Computed values

r2SCAN+rVV10 predicts that Al6BeLi4N4O8Si (Pmn21, orthorhombic) has an enthalpy of formation of -2.49 eV per atom.
r2SCAN gives La2MgZrO6 (P21/c) an elastic shear modulus of 77 GPa and an E-modulus of 197 GPa.